{"compound": "H2O adsorbed on dried amorphous SiO2, with strained, exposed Si and 1.4 free OH per nm²", "system": "coverage 0.69 per nm², intact", "method": "RPA+rSE@PBEsol//r²SCAN+rVV10", "remark": "the same calculation in CCSD(T)-corrected RPA+rSE missed its lab check; one small patch, and a learned potential made the glass; the surface is metastable, as it has a lower form; at best metastable, as a reacted form is lower in r2SCAN+rVV10", "adsorption energy, negative when adsorption is favourable [eV]": -1.07}
{"compound": "SiH3/Si(100) adsorption system, bare p(2×2) substrate with buckled dimers", "system": "adsorbed as the whole molecule, 0.85 per square nanometre", "method": "r²SCAN+rVV10", "remark": "this method missed its lab check; at best metastable, as a reacted form is lower in r2SCAN+rVV10", "adsorption energy, negative when adsorption is favourable [eV]": -2.79}
{"compound": "acetic acid adsorbed on bare monoclinic HfO2(001)", "system": "coverage 0.95 per nm², intact", "method": "HSE06-D3//r²SCAN+rVV10", "remark": "the surface is metastable, as it has a lower form; at best metastable, as a reacted form is lower in r2SCAN+rVV10; a bond of the surface opens", "adsorption energy, negative when adsorption is favourable [eV]": -2.91}
{"compound": "SiH4 adsorbed on the hydroxylated (0001) surface of α-Al2O3, with 15.3 bridging OH groups per nm²", "system": "adsorbed as the whole molecule, 0.73 per square nanometre", "method": "HSE06-D3//r²SCAN+rVV10", "remark": "not checked against measurements", "adsorption energy, negative when adsorption is favourable [eV]": -0.37}